α-LiAlH4 in P21/c; r2SCANh; mass of H2 liberated in step 1 per unit mass of starting material: 5.31 %